Simulation summary

Calculations on intergranular diffusion of zinc along the Σ3(111)[1-10] symmetrical tilt boundary of bcc molybdenum with r2SCAN meta-GGA (remark: this method missed its lab check) yield a segregation energy from its most stable site in bulk Mo (negative if bound) of -0.61 eV.